Calculations on K₂VCl₃F (space group Immm, No. 71) with DFT-r2SCAN (remark: not the ground state; doubtful) yield a CBM effective mass of 0.97 mₑ.
Calculations on Ca₂MoO₅ (space group C2, No. 5) with DFT-PBEsol yield a ΔE_f of -2.66 eV/atom.
Calculations on an iron-for-manganese substitution in Rb₂MnSe₂ (space group Ibam, No. 72) (1 in every 6 substituted) with DFT-PBEsol (remark: not the ground state) yield a net spin magnetisation per cell of 29 μB and a largest local magnetic moment (spin contribution) of 4.228 μB.
Calculations on rock-salt CaO (space group Fm-3m) with DFT-r2SCAN yield a shear modulus (VRH average) of 82.03 GPa, a VRH Young's modulus of 199.5 GPa, a C11 of 231.9 GPa, a C12 of 59.60 GPa, a C44 of 79.41 GPa and a Poisson's ratio (Voigt–Reuss–Hill average) of 0.216. In experiments on it, the shear modulus is 81.2 GPa (cubic), the Young's modulus is 181 GPa (polycrystal, 273 K), the C11 is 224 GPa (cubic), the C12 is 57.67 GPa (B1), the C44 is 83 GPa and the Poisson's ratio is 0.212 (rock salt, 298 K, Hill average of single-crystal constants, ultrasonic pulse).
With DFT-PBEsol, we obtain for NaCl-type CaSe a shear modulus (VRH average) of 34.70 GPa, a VRH Young's modulus of 85.19 GPa, a C11 of 118.6 GPa, a C12 of 18.85 GPa, a C44 of 27.12 GPa and a Poisson's ratio (Voigt–Reuss–Hill average) of 0.228.
Calculations on the (001) surface of YCoAl2 (space group Cmcm) (10.5 Å film) with DFT-r2SCAN yield an average nearest-neighbor distance of 2.480 angstrom, a film thickness (nucleus to nucleus) of 9.422 angstrom and a min. internuclear distance of 2.354 angstrom.
With PBEsol+DMFT, we obtain for Mg₂MnPd₃ (space group P3̄m1, No. 164) (remark: not the ground state) a maximum dynamically screened moment of a d shell in the paramagnetic state of 3.830 μB and a largest instantaneous d-shell magnetic moment of 3.905 μB.
Calculations on pyrite-type RhO₂ with DFT-HSE06 yield a theoretical band gap of 0.00 eV.
Calculations on a calcium-for-platinum substitution (site 3 of 3) in tetragonal Pt₃Al (space group P4/mbm, No. 127) (1 in every 24 substituted) with DFT-r2SCAN (remark: doubtful: a label or description may not fit the structure that was computed) yield an average DOS within approximately ±0.4 eV of the Fermi level of 0.445 states/eV per atom.
With DFT-r2SCAN, we obtain for a neutral B vacancy in Nb4InGaB2 (space group P-6m2) (32-atom cell) an average DOS within approximately ±0.4 eV of the Fermi level of 0.441 states/eV per atom.
With r²SCAN+SOC, we obtain for a 2D sheet of W₂S₃Te (space group C2/m, No. 12) (3 monolayers) a CBM effective mass of 0.54 mₑ.
Calculations on a (110)-oriented Au₂Ag₇Ga₂ surface (space group C2/m, No. 12) (film thickness 4.6 Å) with DFT-HSE06 (remark: doubtful: it includes the strain energy of another functional's geometry) yield a surface energy γ of 0.76 J m-2.
With HSEsol, we obtain for a 2D sheet of Nb₂CSe₂ (space group P3̄m1, No. 164) (1 monolayer) a theoretical band gap of 0.00 eV.
With DFT-PBEsol, we obtain for Ca2Rh2Zn (space group C2/c) a ΔE_f of -0.39 eV/atom.
With DFT-r2SCAN, we obtain for a germanium-for-gallium substitution in TiNbGaAl (space group Pmmm, No. 47) (1 in every 8 substituted) an average DOS within approximately ±0.4 eV of the Fermi level of 0.510 states/eV per atom.
With HISS, we obtain for a (010)-oriented Sc₆Ge₂PTe₃ surface (space group C2/m, No. 12) (film thickness 17.7 Å) (remark: doubtful: it includes the strain energy of another functional's geometry) a surface energy γ of 1.31 J m-2.
With HISS, we obtain for Sn2Ge3C (space group Imm2) an average DOS within approximately ±0.2 eV of the Fermi level of 0.080 states/eV per atom.
Calculations on the (11-20) surface of CaZnSbH (space group R-3m) (4.3 Å film) with DFT-HSE06 yield a theoretical band gap of 2.47 eV.
With r²SCAN+D3(BJ), we obtain for BaAgCuSb2 (space group P4/nmm) a volume per atom of 24.6 Å³ per atom.
Calculations on Cs2PbCl2At2 (space group I4/mmm) with PET-MAD-S 1.6 (machine-learned potential) (remark: without LO-TO splitting) yield a highest-frequency Γ mode without LO–TO splitting of 125 1/cm.
With DFT (LDA), we obtain for a germanium-for-nitrogen substitution (site 2 of 2) in Mg₃N₂ (space group Ia3̄, No. 206) (1 in every 16 substituted) a net spin magnetisation per cell of 1 μB and a largest local magnetic moment (spin contribution) of 0.634 μB.
Calculations on Fe₃As (space group Pm3̄m, No. 221) with MACE-MPA-0 (machine-learned potential) yield a B_0 of 125 GPa.
Calculations on a neutral S-on-Au antisite in AuCu2AlS4 (space group I-42m) (32-atom cell) with MS-PBEl yield an average DOS within approximately ±0.4 eV of the Fermi level of 0.596 states/eV per atom.
Calculations on Ti3PN (space group Cmcm) with DFT-PBEsol yield a θ_D from the mean sound velocity of 712.8 K.